Computed values

gas-phase ligand exchange Pt(MeCp)(CH3)3 + SiH3N(CH3)2 → Pt(N(CH3)2)(MeCp)(CH3)2 + SiH3CH3 by ωB97X-D3(BJ) => newly formed Pt–N bond distance in product 1 2.03 Å, Mayer bond order of the first product's new platinum–nitrogen bond 0.78, q_Hirshfeld(Pt) in product 1 0.53 e, distance between the newly bonded Si and C atoms in the second product 1.87 Å, Mayer bond index for the Si-C bond formed in the second product 1.10, Si Hirshfeld charge (product 2) 0.31 e